Task: estimate the r2SCAN+rVV10 result for the etch step (*O)2SiF2 + Cl2(g) → (*O)SiClF2 + *OCl (Cl2 breaking the Si-O back bond) on geminal-silanol-terminated α-quartz SiO₂(0001) (9.7 OH nm⁻²) (1.44 nm² supercell) (remark: this method missed its lab check on barriers; a lower path may exist).
Answer: activation energy Ea with respect to the adsorbed reactant state 2.76 eV, barrier height relative to the separated reactants 2.39 eV and overall barrier height (largest energy of any state relative to any preceding state) 2.76 eV

Task: estimate the HSE06-D3(BJ)//r2SCAN+rVV10 with a ωB97M-V cluster correction result for the etch step (*Ge)2SiF2 + HF(g) → (*Ge)SiF3 + *GeH (HF breaking the Si-Ge back bond; once the site has reacted with 1 F2; Ge in place of three of the site's Si neighbours) on Si(100)-(2×1):F with one F on each dimer atom (surface unit cell of 1.18 nm²) (remark: r2SCAN+rVV10 missed its lab check on barriers).
Answer: energy barrier from the adsorbed state 1.33 eV, TS energy relative to separated reactants 1.04 eV, reverse barrier 2.13 eV and highest overall barrier between any state and a later state on the energy profile 1.33 eV